First-principles data

Q: What does r2SCAN give for a defect pair of a substitutional Sn atom and a substitutional Te atom in diamond cubic silicon [Fd-3m] (total magnetic moment 1 μB for q = +1 and 0 μB for q = 0) (remark: depends on the cell's size; such barriers missed their lab check, and real ones can be far lower)?
A: The classical electron-capture energy barrier from the crossing of the configuration-coordinate curves, initial charge +1 is 0.23 eV and the Marcus barrier for conduction-band electron capture by the +1 charge state is 0.14 eV.

Q: What does ωB97M-V/SMD//B3LYP-D4 give for aq. Br2 oxidation of In(OH)2(H2O)-AsH2 (In-As bond, InAs cluster model) (3 additional explicit water molecules, 1 M etchant, stepwise oxidation) (remark: this method missed its lab check; rough, as its top isn't a saddle; the metal has fewer neighbors than in many solids, so may react far more easily than its film; the metal may hold too few waters; ωB97M-V's barriers on metals are below measured ones)?
A: The ΔG‡ at 25 °C (maximum rise in G from the reactants or any prior minimum) is 4.7 kJ/mol and the decadic logarithm of the Eyring–Polanyi rate per bond in s⁻¹ at 25 °C with etchant at 1 mol dm⁻³ is 12.0.